Relaxed structures from a DFT study of Mo at the Σ5 (001) twist grain boundary in fcc Ir

They can include metastable forms and reference structures, such as a clean host or a free molecule. Learned potentials proposed many of the starting structures, and made any amorphous part.

A bicrystal and its third vector (Ir139Mo), relaxed in r2SCAN:
140
Lattice="6.0794 6.0794 0.0072 -6.0794 6.0794 0.0021 -1.2112 -2.412 27.4366" pbc="T T T"
Ir 0.002 0.001 0.861
Ir 0.002 6.081 0.861
Ir -1.226 2.445 1.165
Ir 1.235 3.634 1.171
Ir -2.441 4.848 1.164
Ir 3.639 4.849 1.171
Ir -3.631 7.309 1.171
Ir 2.448 7.309 1.17
Ir -1.227 8.525 1.173
Ir 1.235 9.714 1.171
Ir 0.609 1.812 3.001
Ir -3.035 3.038 3.032
Ir 3.044 3.039 3.04
Ir -0.601 4.269 2.996
Ir -4.263 5.474 2.995
Ir 1.816 5.474 3.003
Ir -1.808 6.684 3.004
Ir 4.272 6.684 3.002
Ir 0.61 7.891 3.001
Ir -0.601 10.347 3.004
Ir 0.005 -0.001 4.941
Ir -1.201 2.433 4.931
Ir 1.208 3.644 4.938
Ir -2.43 4.874 4.93
Ir 3.649 4.874 4.938
Ir 0.005 6.08 4.94
Ir -3.64 7.284 4.94
Ir 2.439 7.284 4.938
Ir -1.2 8.513 4.94
Ir 1.209 9.723 4.938
Ir 0.627 1.819 6.862
Ir -3.035 3.039 6.854
Ir 3.045 3.039 6.863
Ir -0.618 4.258 6.854
Ir -4.254 5.457 6.855
Ir 1.825 5.457 6.861
Ir -1.816 6.7 6.865
Ir 4.263 6.7 6.861
Ir 0.628 7.899 6.862
Ir -0.617 10.337 6.864
Ir 0.005 -0.002 8.784
Ir -1.198 2.434 8.78
Ir 1.21 3.645 8.785
Ir -2.428 4.872 8.779
Ir 3.649 4.873 8.786
Ir 0.005 6.078 8.783
Ir -3.641 7.281 8.788
Ir 2.44 7.284 8.786
Ir -1.2 8.513 8.788
Ir 1.211 9.724 8.787
Ir -1.804 0.604 10.715
Ir 0.611 1.809 10.724
Ir -3.036 3.037 10.678
Ir 3.043 3.034 10.685
Ir -0.601 4.266 10.715
Ir -4.262 5.472 10.728
Ir 1.821 5.472 10.721
Ir -1.807 6.684 10.726
Ir 0.609 7.885 10.721
Ir -0.601 10.344 10.724
Ir -1.228 2.448 12.546
Ir -4.85 3.623 12.542
Ir 1.234 3.638 12.552
Ir -2.441 4.848 12.551
Ir 3.643 4.846 12.553
Ir -3.628 7.311 12.554
Ir 2.456 7.306 12.554
Ir -1.226 8.522 12.555
Ir 0.011 6.064 12.837
Ir 0.014 0.007 12.853
Ir -3.027 3.064 14.585
Ir 3.052 3.077 14.623
Ir -0.568 1.858 14.896
Ir -5.443 4.325 14.883
Ir 0.606 4.323 14.89
Ir -1.799 5.521 14.89
Ir 4.292 5.546 14.87
Ir -4.257 6.72 14.902
Ir 1.811 6.72 14.896
Ir -0.577 7.928 14.897
Ir -2.402 1.255 16.708
Ir 1.267 2.489 16.718
Ir -1.209 3.692 16.712
Ir -3.646 4.874 16.722
Ir 2.465 4.89 16.711
Ir -2.411 7.368 16.718
Ir 1.225 8.554 16.724
Mo -1.218 9.79 16.656
Ir 0.011 0.028 16.765
Ir -0.008 6.144 16.762
Ir -1.815 -0.575 18.642
Ir -3.026 3.08 18.646
Ir 3.067 3.089 18.645
Ir -5.473 4.282 18.64
Ir -0.586 1.879 18.656
Ir 0.622 4.294 18.652
Ir -1.829 5.52 18.66
Ir -4.229 6.726 18.663
Ir 1.853 6.725 18.661
Ir -0.595 7.965 18.658
Ir 0.015 0.033 20.582
Ir -2.417 1.278 20.582
Ir -4.856 2.47 20.568
Ir 1.213 2.46 20.59
Ir -1.2 3.697 20.564
Ir -3.616 4.916 20.597
Ir 2.449 4.905 20.576
Ir 0.025 6.105 20.6
Ir -2.409 7.349 20.579
Ir -1.203 9.776 20.575
Ir -1.805 -0.555 22.495
Ir -0.593 1.856 22.504
Ir -3.036 3.084 22.493
Ir 3.043 3.087 22.495
Ir -5.444 4.294 22.504
Ir 0.636 4.298 22.503
Ir -1.807 5.526 22.508
Ir -4.241 6.73 22.512
Ir 1.842 6.73 22.511
Ir -0.595 7.938 22.501
Ir 0.026 0.043 24.443
Ir -2.427 1.26 24.432
Ir -4.847 2.465 24.435
Ir 1.232 2.468 24.44
Ir -1.202 3.689 24.395
Ir -3.63 4.916 24.443
Ir 2.449 4.919 24.442
Ir 0.023 6.123 24.441
Ir -2.431 7.34 24.444
Ir -1.203 9.768 24.403
Ir -1.797 -0.578 26.263
Ir -0.602 1.882 26.273
Ir -3.008 3.094 26.266
Ir 3.071 3.095 26.273
Ir -5.474 4.286 26.274
Ir 0.605 4.289 26.272
Ir -1.799 5.5 26.273
Ir -0.605 7.96 26.271
Ir -4.241 6.73 26.581
Ir 1.841 6.731 26.58
